At the DFT-LDA level, GaAlBAs₃ (space group C222₁, no. 20) shows a directional harmonic mean hole mass ⟨1/mh*⟩⁻¹ of 0.218 m0.
According to r2SCAN meta-GGA, ordered Sn₀.₁Ge₀.₁Si₀.₈ (space group R3m, no. 160) has an average volume per atom of 22 Å³ per atom.
According to r2SCAN meta-GGA, LaMnBiO₆ (space group P312, no. 149) (remark: not the ground state) has a ΔHf of -2.1 eV atom⁻¹.
According to GW (G0W0 from HSE06), aluminum vanadate (space group F4̄3m, no. 216) has a theoretical band gap of 7.0 eV.
According to HSE06 hybrid DFT, InAl₂N₃ (space group P3m1, no. 156) (uniaxial strain ε = +3% along [0001]) has a theoretical minimum direct band gap of 1.998 eV.
At the DFT (PBEsol) level, ordered LiCl₀.₇₅Br₀.₂₅ (space group Pm3̄m, no. 221) shows an average volume per atom of 17 Å³ per atom.
According to r2SCAN+D3(BJ)+SOC, TiPtZn (space group Cmcm) has a DOS within ~0.2 eV of EF of 0.408 states/eV per atom.
At the DFT (PBEsol) level, TaW₅ (space group Cmmm, no. 65) shows a θD^el of 360.6 K.